| crystal | symmetry | case | functional | remark | result |
|---|---|---|---|---|---|
| parallel-stacked SnSe2 (top)/HfSe2 (bottom) bilayer in the AbC BcA configuration | - | sites lettered from the bottom, anions in capitals, strained to a common lattice | LDA | not checked against measurements | vacuum-aligned VBM (upper-side vacuum) -5.806 eV; CBM energy referenced to the top-surface vacuum level -5.517 eV |
| layered Ruddlesden-Popper perovskite Ba2ZrO4 | - | stress-free | LDA | not checked against measurements | energy relative to 1 perovskite BaZrO3 + 1 rock-salt BaO -160.7 meV per formula unit |
| a-InGaZnO (In:Ga:Zn = 4:2:3) | - | O atom (bonded to 3 In and 1 Zn; 3.18 Å from the defect) at an O vacancy (charge 0; the missing O was bonded to 1 In, 1 Ga and 2 Zn; nearest metals Ga at 1.7 Å, Zn at 1.9 Å, Zn at 2.0 Å, In at 2.9 Å and Ga at 3.2 Å) | r2SCAN | not checked against measurements; a learned potential made the glass; with the core hole its sign may differ | O 1s binding energy shift in the initial-state approximation, relative to the O mean in the pristine film 0.15 eV; O 1s binding energy shift without final-state effects, relative to the same atom in the absence of the defect 0.00 eV |
| the gas-phase reaction WBr5 + NH3 → WBr4(NH2) + HBr | - | - | transition-state theory on r²SCAN-D4//PBE0-D3(BJ) | not checked against measurements; spin-orbit coupling is treated only roughly; the barrier from the reactants' complex may be much higher | log10 of the pseudo-first-order rate coefficient (s⁻¹) at 200 °C under 100 Pa of the co-reactant 0.5; log10 of the pseudo-first-order rate coefficient (s⁻¹) at 300 °C under 100 Pa of the co-reactant 0.8; log10 of the pseudo-first-order rate coefficient (s⁻¹) at 400 °C under 100 Pa of the co-reactant 1.1 |
| gas-phase reaction Ru(CH2CHCH2)2(cod) → Ru(cod) + CH2CHCH2CH2CHCH2 | - | cod: 1,5-cyclooctadiene | transition-state theory on r²SCAN-D4//PBE0-D3(BJ) with Lindemann falloff | the same calculation in ωB97M-V missed its lab check on main-group rates; the saddle lies below the separated products | log10 k (s⁻¹) at 300 °C in 100 Pa N2 -8.7 |
| amorphous In-Zn mixed oxide with a molar In-to-Zn ratio of 1:1 | - | O atom (bonded to 2 In and 2 Zn; 4.00 Å from the defect) at interstitial H (charge -1; as H on metal; nearest metals Zn at 1.6 Å, In at 2.1 Å, In at 2.3 Å, Zn at 2.6 Å and Zn at 3.1 Å) | HSE06 on r²SCAN geometries | such values missed their lab check; a learned potential made the glass; usually not the lowest form at this charge; includes a lasting rearrangement of the glass; the sign means little, as η is near 1 | ¹⁷O quadrupole coupling C_Q (eQV_zz/h) 1.45 MHz |
| cyclo[CH2CH2CH2CH2CH2] adsorbed on Si-terminated tetragonal MoSi2(112) | - | - | optB88-vdW//rev-vdW-DF2 | the same calculation in rev-vdW-DF2 missed its lab check | adsorbate binding energy (negative = attractive) -0.52 eV; formation energy relative to CH4(g) and H2(g) 2.96 eV |
| [NiCl4(H2O)2]2- in aqueous media | - | octahedral, triplet | B3LYP-D4/C-PCM with no outer waters | a species may have a lower form | min. bond length (Ni-Cl) 2.407 Å; length of the longest nickel–chlorine bond 2.505 Å; Ni–O distance to the aqua ligand 2.205 Å |
| Al3Ta (tantalum trialuminide) | I4/mmm, #139 | chlorine substitutional on aluminum, the 2b Al site, D022 structure | r2SCAN | - | Ω_rel (supercell size: 256 sites) 8.8 Å3; separation between the defect atom and its nearest Ta neighbour 2.50 Å; off-center displacement of the Cl defect atom 0.46 Å; Bader charge of the Cl defect atom -0.99 e |
| GaN(0001) with OH (θ = 3/4) and H2O (θ = 1/4) coadsorbed on separate top-layer Ga atoms | - | surface O atom (bonded to 2 H and Ga; donating an H bond to Cl, donating an H bond to O; level with the adsorbate-free surface's top heavy atom) beside the adsorbed product of the step O-H* + HfCl4 → O-HfCl3* + HCl, coverage 0.95 per nm² | HSE06 ΔSCF on r²SCAN+rVV10 geometries | its lab check passed, but had no case like this; the slab has an unscreened polarization field; the surface is metastable, as it has a lower form; the slab's own field lowers the top's lines by roughly 0.2 eV against the substrate's; the product may have lower forms | O 1s BE (vs. E_vac of the adsorbate-free surface, one-point calibration to experiment) 538.23 eV |
| the gas-phase dissociation SiMe3(NEt2)⁺ → SiMe3 + NEt2⁺ (rearranged) | - | - | ωB97M-V//ωB97X-D3(BJ) | not checked against measurements | 0 K dissociation energy 1.82 eV |
| Σ3 (110) twist grain boundary in fcc Ag | - | - | PBEsol | not checked against measurements; a lower structure may exist; the work of separation may be too high; the cut leaves faces that lie above the crystal's plain ones | work of separation into two free surfaces 1.94 J/m² |
| methylated amorphous SiO2 (a model of SiOCH), with 2.8 Si-CH3 and 1.4 OH per nm² | - | reaction O-H* + B2H6 → O-BH2* + BH3* + H2 (with further changes of bonds), 1.45 nm² cell, gas at 10 Pa | transition-state theory on HSE06-D3(BJ)//r²SCAN+rVV10 | r2SCAN+rVV10 missed its lab check on sticking probabilities; one patch of a glass that a learned potential made; other bonds change too; the slab may have a lower form | log10 of the net turnover frequency in s⁻¹ at 150 °C, neglecting competing reactions -7.8; log10 of the net turnover frequency in s⁻¹ at 250 °C, neglecting competing reactions -6.1; log10 of the net turnover frequency in s⁻¹ at 350 °C, neglecting competing reactions -4.9; log10 of the net turnover frequency in s⁻¹ at 450 °C, neglecting competing reactions -4.0 |
| gas-phase reaction Ba(Me-amd)2 → Ba(Me-amd) + Me-amd | - | Me-amd: N,N'-dimethylacetamidinato | ωB97M-V//PBE0-D3(BJ) | not checked against measurements | reaction enthalpy for bond cleavage at 298 K 381.7 kJ mol⁻¹; ΔG_r at 298 K and 1 bar 328 kJ mol⁻¹; ΔG_r at 500 K and 1 bar 289 kJ mol⁻¹; ΔG_r at 700 K and 1 bar 250 kJ mol⁻¹ |
| InGaZnO4 (IGZO) | P2/m, #10 | oxygen vacancy next to an aluminum substitutional on gallium, with its cations ordered, on the O site with 1 Ga + 3 In neighbours at a mean 2.15 Å, net spin 0 μB at charge +2 and 1 μB at charge +1 | HSE06 + one-dimensional multiphonon theory | one charge is never the lowest (negative U); the pair isn't bound at some charges; from an extrapolated curve; near or past the s-wave limit, so it only shows fast capture; such values missed their lab check badly, and real capture can be far faster | electron capture cross-section σ_n at 300 K via direct multiphonon emission, defect charge q = +2 before capture 8.9e-14 cm²; electron capture cross-section σ_n at 150 K via direct multiphonon emission, defect charge q = +2 before capture 1.4e-14 cm²; electron capture cross-section σ_n at 450 K via direct multiphonon emission, defect charge q = +2 before capture 1.8e-13 cm²; electron trapping coefficient at 300 K via direct multiphonon emission, trap charge state +2 prior to capture 2.1e-06 cm³/s; local Arrhenius activation energy of the electron-capture cross-section σ_n at about 300 K, trap charge +2 before capture 0.05 eV |
| a-Zr2Al2O7 | - | one He atom, at one cell's lowest site, centred 2.19 Å from the nearest atom of the undisturbed glass, closest contact He to O 2.30 Å, at rest | r²SCAN+rVV10 | a learned potential made the glass | guest harm. vib. freq. (highest, glass fixed) 440 cm⁻¹; ω_harm of the guest (2nd highest mode, fixed host) 370 cm⁻¹; harmonic vibrational frequency of the guest's 3rd highest mode with the glass atoms frozen 300 cm⁻¹ |
| surface dissociation step I2(ad) → 2 I(ad) on cobalt(0001) | - | - | RPBE//rev-vdW-DF2 | no saddle, as the path falls straight to the products; a reactant or product has no intact minimum | apparent activation energy along the proposed path, relative to the reactant in the gas phase -0.89 eV |
| S substituting for Ir at the metastable form of the coincidence interface of IrAl(110) with O-terminated α-quartz SiO2(0001) | - | most stable site, one solute atom per 1.27 nm², matched at 10:6 surface cells, rotated by 0°, SiO2 strained by 1.4% and -0.6% | r2SCAN | an idealized interface, with no sites tried inside the SiO2; the partner has distorted; the clean interface may be only metastable; the host has moments that may be an artifact | r_min(S–Ir) measured from the solute 2.27 Å; r_min(S–Al) measured from the solute 2.85 Å; r_min(S–O) measured from the solute 3.10 Å; Bader charge of the S solute -0.44 e; V_Voronoi of the S solute 20.1 Å3 |
| hydrogen-transfer step NH3* + Me-amd* → NH2* + HMe-amd* over Ru(10-15) | - | HMe-amd: N,N'-dimethylacetamidine, Me-amd: N,N'-dimethylacetamidinate | r²SCAN+rVV10//rev-vdW-DF2 | the same calculation in rev-vdW-DF2 missed its lab check | activation energy relative to the separately adsorbed reactants 0.93 eV |
| SiCH3 adsorbed on Mo(110) | - | - | rev-vdW-DF2 | - | q_ads (Bader) -0.23 e; work function change upon adsorption at one adsorbate per 1.12 nm² -0.26 eV; highest harmonic wavenumber of the adsorbate 3028 cm⁻¹ |
| Bi2Pd3S2 | C2/m, #12 | r2SCAN structure, axes c < b < a | PBEsol | - | resistivity scaling figure of merit ρλ (constant-λ approximation, from orientation-averaged σ) 24.5 ×10⁻¹⁶ Ω m² |
| Ti(HCl)NCl3* fragmentation step giving TiNCl3* + HCl* on a TiN(100) slab with an N/Ti mixed termination | - | - | harmonic transition-state theory on rev-vdW-DF2 | this method missed its lab check on barriers; freeing the products takes more than this barrier; only an estimate, as no saddle converged; a reactant or product has no intact minimum | decadic logarithm of the forward rate coefficient in s⁻¹ at 200 °C 10.4; decadic logarithm of the forward rate coefficient in s⁻¹ at 300 °C 10.8; decadic logarithm of the forward rate coefficient in s⁻¹ at 400 °C 11.0 |
| transition state of sulfur in-diffusion at the Al–Sc-terminated Al3Sc(111) surface | - | 1.1 S atoms/nm², between its most stable site up to 2.15 Å deep and that 2.15 to 4.3 Å deep | rev-vdW-DF2 | the saddle leads to a state with a displaced host atom | lower of the two S vibrational frequencies perpendicular to the path (host atoms fixed) 278 cm⁻¹; higher of the two S vibrational frequencies perpendicular to the path (host atoms fixed) 373 cm⁻¹ |
| gas-phase reaction GeMeF3 → GeF3 + Me | - | - | PBE0-D3(BJ) | - | reaction enthalpy for bond cleavage at 298 K 351.5 kJ mol⁻¹; ΔS_rxn at 298 K and 1 bar 160 J/(mol K) |
| CF3/fluorinated m-HfO2(-111) (18.3 F nm⁻²) | - | coverage 0.76 per nm², intact | HSE06-D3//r²SCAN+rVV10 | not checked against measurements; the surface is metastable, as it has a lower form | electronic adsorption energy ΔE_ads, exothermic negative -0.21 eV |
| Mo3Si (trimolybdenum silicide) | Pm-3n, #223 | random substitution of molybdenum by silicon, 3.1 per 100 lattice sites, or 4% of the Mo sites | LDA on PBEsol geometries | - | electronic density of states at the Fermi energy, N(E_F) 0.50 states/(eV atom) |
| scission of surface-bound CH3CHCH2N(CH3)CH3 into surface-bound CH3CHCH2 and N(CH3)2 on the Al termination of θ-CuAl2(001) | - | - | harmonic transition-state theory on RPBE//rev-vdW-DF2 | - | decadic logarithm of the forward rate coefficient in s⁻¹ at 200 °C 4.7; decadic logarithm of the forward rate coefficient in s⁻¹ at 300 °C 6.4; decadic logarithm of the forward rate coefficient in s⁻¹ at 400 °C 7.7; log10(k_rev/s⁻¹) at 300 °C, per site at unit coverages 0.6 |
| zinc-blende AlAs | F-43m | interstitial Fe, neutral, 2 unpaired electrons, 1e20 defects/cm³ | PBEsol (partly with r²SCAN force constants) + T-matrix and Boltzmann transport | the same calculation in r2SCAN missed its lab check; leaves out scattering by the defect's spin or reorientation | phonon thermal conductivity at 300 K with mean free paths limited to 20 nm by boundary scattering 6.65 W/mK; phonon thermal conductivity at 300 K with mean free paths limited to 100 nm by boundary scattering 14.1 W/mK; phonon thermal conductivity at 300 K with mean free paths limited to 1000 nm by boundary scattering 25.9 W/mK |
| gas-phase silylation Ru(dmpd)2 + SiH4 → Ru(SiH3)(dmpd) + Hdmpd | - | Hdmpd: 2,4-dimethyl-1,3-pentadiene, dmpd: 2,4-dimethylpentadienyl | transition-state theory with Eckart tunneling on PBE0-D3(BJ)//ωB97X-D3(BJ) | not checked against measurements; in ωB97M-V at 300 °C it's limited by the products' separation, so only an upper bound; part of the path wasn't followed, so the barrier may be higher | base-10 logarithm of the limiting high-pressure rate constant k_∞ in cm³ molecule⁻¹ s⁻¹ at 100 °C -29.8; base-10 logarithm of the limiting high-pressure rate constant k_∞ in cm³ molecule⁻¹ s⁻¹ at 200 °C -24.4; base-10 logarithm of the limiting high-pressure rate constant k_∞ in cm³ molecule⁻¹ s⁻¹ at 300 °C -20.9; base-10 logarithm of the limiting high-pressure rate constant k_∞ in cm³ molecule⁻¹ s⁻¹ at 400 °C -18.5 |
| single gas-phase pair of neutral Kr and La atoms | - | lowest electronic state found, relative to the separate atoms | scalar-relativistic CCSD(T) | not checked against measurements | pair potential V(r) at r = 1 Å 260.8 eV; pair potential V(r) at r = 1.1 Å 181.5 eV; pair potential V(r) at r = 1.2 Å 128.3 eV; pair potential V(r) at r = 1.3 Å 90.66 eV; pair potential V(r) at r = 1.4 Å 64.32 eV; pair potential V(r) at r = 1.5 Å 45.93 eV |
| fluorine-on-oxygen substitutional defect in amorphous indium-gallium-zinc oxide (In:Ga:Zn molar ratio of 10:1:1) | - | at an O site originally bonded to In at 2.01 Å, In at 2.12 Å, In at 2.14 Å | HSE06 (relaxed in HSE06) | a learned potential made the glass; not checked against measurements; one site in one model | energy change on filling the oxygen vacancy from ½F2 (charge 0 before and +1 after, Fermi level at the conduction band edge, negative if favourable) -3.98 eV; energy change on filling the oxygen vacancy from ½F2 (charge +2 before and +1 after, Fermi level at the conduction band edge, negative if favourable) -4.34 eV |
| gas-phase reaction HfI4 + HOSiH2OSiH2OH → Hf(OSiH2OSiH2OH)I3 + HI | - | second reactant: a molecular model of a pair of neighbouring silanols; surface modeled: silica | transition-state theory with Eckart tunneling on ωB97M-V//ωB97X-D3(BJ) | not checked against measurements; a proton relay through the neighboring OH wasn't searched, and can be far lower; another of the model's groups binds in the highest saddle, which may lie too low; overstated, as the saddle lies below the reactants | base-10 logarithm of the limiting high-pressure rate constant k_∞ in cm³ molecule⁻¹ s⁻¹ at 100 °C -9.7; base-10 logarithm of the limiting high-pressure rate constant k_∞ in cm³ molecule⁻¹ s⁻¹ at 200 °C -10.1; base-10 logarithm of the limiting high-pressure rate constant k_∞ in cm³ molecule⁻¹ s⁻¹ at 300 °C -11.0; base-10 logarithm of the limiting high-pressure rate constant k_∞ in cm³ molecule⁻¹ s⁻¹ at 400 °C -11.7 |